DFT results

We ran LDA on Ba2ZrTiSe6 (Pmm2) (at 1.5 GPa) (remark: doubtful: the k-mesh, or the interpolation on it, may be too coarse) and found that its density of states within about 0.2 eV of the Fermi level is 0.171 states/eV per atom.
We ran Stillinger-Weber (force field) on Hg3STe2 (P3m1) and found that its lowest optical phonon at the zone centre (negative if imaginary) is 32.85 cm⁻¹.
When NaCrN2 (I-42d) (-1.6% biaxial strain in the (001) plane) is calculated with PBE, the lattice constant a is 5.037 Å, the lattice constant c is 8.415 Å, the density is 3.205 g/cm³, the mean distance to the nearest neighbour is 1.948 Å, the shortest distance from Cr to its first shell of neighbours is 1.775 Å and the longest distance from Cr to its first shell of neighbours is 1.775 Å.
When ordered Mg0.5Hg0.5Te (R3m) is calculated with r2SCAN, the volume is 35 Å³ per atom.
When GaIn2ScN4 (Cm) (at 5 gigapascals) is calculated with HSE06, the theoretical smallest direct gap is 2.252 eV.
When HgCd5S6 (Cm) (biaxially strained by +1.5% in the (001) plane) is calculated with Stillinger-Weber (force field), the volume is 25 Å³ per atom.
When ordered CdS0.25Te0.75 (P-4m2) is calculated with RPBE, the theoretical smallest direct gap is 0.675 eV.
When LaAgO2 (P63/mmc) is calculated with BLYP, the lowest optical phonon at the zone centre (negative if imaginary) is 29.61 cm⁻¹, the mean electronic relative permittivity is 4.512, the long-wavelength refractive index (mean over directions) is 2.124 and the birefringence (extraordinary less ordinary index) is 0.002.
We ran GLLB-SC on WS2 (P63/mmc) (uniaxial [1-100] strain of +1.5%) (remark: doubtful) and found that its mean electron mass is 0.55 electron masses.
When cubic K2SnCl6 (Fm-3m) (+2.25% biaxial strain in the (001) plane, other dimensions held) is calculated with PBE, the mean distance to the nearest neighbour is 2.736 Å, the shortest distance from Cl to its first shell of neighbours is 2.466 Å and the longest distance from Cl to its first shell of neighbours is 2.475 Å.
When V3Al3N8 (Pm) is calculated with HSE06, the theoretical smallest direct gap is 1.629 eV.
We ran PBE+D3(BJ) on ordered ReS1.5Se0.5 (Pm) (using the W2S3Se cell parameters) and found that its mean distance to the nearest neighbour is 2.414 Å and its mean distance from the Re site to its 6 nearest neighbours is 2.445 Å.